Within DFT (r2SCAN), intermetallic Sr3Cu2Ag4 in C2/m is found to have a strontium 4d density of states at the Fermi energy per eV per strontium atom of 0.42, a copper 3d density of states at the Fermi energy per eV per copper atom of 0.051 and a silver 4d density of states at the Fermi energy per eV per silver atom of 0.027.
Ge19P4Br4 clathrate was studied in hybrid DFT (HSE06), where its calculated band-gap energy equals 2.28 eV.
Within DFT (r2SCAN), tantalum iron boride (TaFe2B4) in Immm (remark: metallic, and in good metals electrons carry most of the heat) is found to have a bulk modulus divided by modulus of rigidity of 1.25, a speed of longitudinal sound waves of 7.52 km/s, a transverse wave speed c_T of 4.69 km/s, a Debye sound velocity v_D of 5.16 km/s, a Debye temperature T_D of 749 K and a κ_min of 2.2 W m⁻¹ K⁻¹.
Ba2MoO3F4 in Cc was studied in DFT (r2SCAN), where its elastic tensor component C44 equals 27.7 GPa, its elastic tensor component C55 equals 29.5 GPa, its elastic tensor component C66 equals 33.2 GPa, its elastic tensor component C15 equals -12.9 GPa, its elastic tensor component C25 equals 0.5 GPa and its elastic tensor component C35 equals -5.4 GPa.
Within DFT (r2SCAN), intermetallic Pt3CuAl in Cmcm is found to have an intraband plasma frequency of 5.77 eV, a r.m.s. Fermi speed of 6.85 ×10⁵ m/s, a ρ_0 × λ of 10.6 ×10⁻¹⁶ Ω m², a lowest plasma frequency ω_p of 5.24 eV, a largest principal plasma frequency of 6.12 eV and a resistivity scaling figure of merit ρλ for the best axis of 9.67 ×10⁻¹⁶ Ω m².
Within r2SCAN shifted to the HSE06 gap with spin–orbit coupling, YLaO2I2 in P4mm is found to have a direct optical absorption onset E_onset at 1 μm⁻¹ of 4.56 eV, a calculated absorption onset relative to the band gap of 0.45 eV, a direct optical absorption onset E_onset at 10 μm⁻¹ of 5.20 eV, a direct-transition absorption coefficient α(589 nm) of 0.00 per μm and a theoretical maximum power conversion efficiency of a 0.5 μm thick solar cell from direct absorption of 0.0 %.
cobalt oxide (Co15O28) in P-1 was studied in r2SCAN+U, where its magnetization M equals 0.00 μ_B/atom.
Within r2SCAN+U, CoP3O9 in P-1 is found to have a 3d-projected electron count per Co site in the occupied bands of 6.7, a cobalt 3d band centre (filled states only, valence band top at zero) of -5.58 eV, a 3p-projected electron count per P site in the occupied bands of 1.1, a phosphorus 3p band centre (filled states only, valence band top at zero) of -6.29 eV, a 2p-projected electron count per O site in the occupied bands of 4.9 and an oxygen 2p band centre (filled states only, valence band top at zero) of -3.73 eV.
Within DFT (r2SCAN), Co2CaGeN in Cmcm is found to have a normalized volume derivative of the magnetic moment, (V/M)(dM/dV) of 2.90 and an incompressibility K of 124 GPa.
Within DFT (r2SCAN), AgZn3 in P63/mmc is found to have a V/N of 14.8 A^3/atom.
intermetallic TaNbGa2 in Pmc21 was studied in DFT (r2SCAN), where its L* value equals 76, its a* coordinate in CIELAB color space equals 1, its b* (CIELAB color) equals 1 and its metric chroma C*_ab equals 2.
TiVRhIn in F-43m was studied in DFT (r2SCAN), where its V/N equals 16.0 A^3/atom.